Calculations on CuPt-ordered Ga2AsSb in R3m, rhombohedral with revPBE (remark: doubtful) yield an electronic density of states near the Fermi level (within about 0.2 eV) of 0.020 states/eV per atom.
Calculations on the CuPt2Co(110) surface in Pmmm, orthorhombic (6.5 Å film) with PBEsol yield an electronic density of states near the Fermi level (within about 0.2 eV) of 1.065 states/eV per atom and a maximum spin magnetic moment on a single atom of 2.050 μ_B.
With PBEsol, we obtain for WGeSn in C2/m, monoclinic an electronic density of states near the Fermi level (within about 0.2 eV) of 0.345 states/eV per atom.
Calculations on the PaC2(001) surface in I4/mmm, tetragonal (15.2 Å film) with LDA yield an electronic density of states near the Fermi level (within about 0.2 eV) of 0.998 states/eV per atom.
Calculations on Zr2Ti2NbN5 in C2/m with r2SCAN yield an electronic density of states near the Fermi level (within about 0.2 eV) of 0.372 states/eV per atom.
With PBEsol, we obtain for the Al6NiCoRu(11-20) surface in P3m1, trigonal (4.0 Å film) (remark: doubtful) an electronic density of states near the Fermi level (within about 0.2 eV) of 0.623 states/eV per atom.
With LDA (VWN), we obtain for a film with its surfaces parallel to the (111) planes of Au3Pd (about 9 Å thick) (remark: doubtful) an electronic density of states near the Fermi level (within about 0.2 eV) of 0.404 states/eV per atom.
Calculations on the WC-type MoP(11-20) surface (8.0 Å film) with PBEsol yield an electronic density of states near the Fermi level (within about 0.2 eV) of 0.916 states/eV per atom.
Calculations on a film with its surfaces parallel to the (110) planes of Fe (about 8 Å thick, with Ni for the outermost Fe) with PBE yield an electronic density of states near the Fermi level (within about 0.2 eV) of 0.959 states/eV per atom, a spin polarization near the Fermi level of -59.47 % and a maximum spin magnetic moment on a single atom of 2.570 μ_B.
Calculations on a two-dimensional crystal of Mo3ZrSe3Te5 in Pm, monoclinic (1 layer) with r2SCAN+rVV10 yield an electronic density of states near the Fermi level (within about 0.2 eV) of 0.454 states/eV per atom.
With LDA, we obtain for a film with its surfaces parallel to the (111) planes of LuMg3 (about 10 Å thick) an electronic density of states near the Fermi level (within about 0.2 eV) of 0.809 states/eV per atom.
With PBE, we obtain for Mo2NbTi in Imm2, orthorhombic an electronic density of states near the Fermi level (within about 0.2 eV) of 0.841 states/eV per atom.
With LDA, we obtain for B20 GaPt an electronic density of states near the Fermi level (within about 0.2 eV) of 0.222 states/eV per atom.
Calculations on a two-dimensional crystal of SnTiS4 in C2/m, monoclinic (1 layer) with LDA yield an electronic density of states near the Fermi level (within about 0.2 eV) of 0.166 states/eV per atom.
With PBEsol, we obtain for the Ni2HfSi2(100) surface in I4/mmm, tetragonal (7.5 Å film) an electronic density of states near the Fermi level (within about 0.2 eV) of 0.827 states/eV per atom.
Calculations on the FeCo(11-20) surface in R-3m, rhombohedral (5.1 Å film) with PBE yield an electronic density of states near the Fermi level (within about 0.2 eV) of 1.183 states/eV per atom, a spin polarization near the Fermi level of -69.37 % and a maximum spin magnetic moment on a single atom of 2.925 μ_B.